USbBi (P4/nmm) was studied in r2SCAN, where its average DOS within approximately ±0.4 eV of the Fermi level equals 0.971 states/eV per atom and its highest spin moment of any atom equals 2.251 μ_B.
Within N12, SnZr2 (I4/mcm, #140) is found to have an average DOS within approximately ±0.4 eV of the Fermi level of 0.640 states/eV per atom.
Within PBEsol, Mn at the Ti position (8-fold site) in Ru3Ti4W (P4/mmm, #123) (1 in every 16 substituted) is found to have an average DOS within approximately ±0.4 eV of the Fermi level of 0.632 states/eV per atom, a spin polarisation in the vicinity of the Fermi level of 13.15 %, a net magnetic moment of the simulation cell (spin only) of 3.37 μ_B and a highest spin moment of any atom of 3.120 μ_B.
Within LDA, CaNb11Au4 (Cc) (far pair) is found to have an average DOS within approximately ±0.4 eV of the Fermi level of 1.024 states/eV per atom.